{"formula": "α-cristobalite SiO2(101) surface with 4.9 single silanol groups per nm²", "case": "surface O atom (bonded to Si, and to Sn of the adsorbate; 0.4 Å below the adsorbate-free surface's top heavy atom) beside the adsorbed product of the step O-Sn(NMe2)3* + H → O-Sn(NMe2)2* + HNMe2 (earlier: Sn(NMe2)4 binds at O-H and loses NMe2 as HNMe2), surface coverage 0.61 nm⁻²", "xc": "r2SCAN on r2SCAN+rVV10 geometries", "remark": "the product may have lower forms", "ground-state Bader charge of O [e]": -1.49, "atoms-in-molecules (AIM) charge on O with the core vacancy present and its charge counted [e]": -0.86}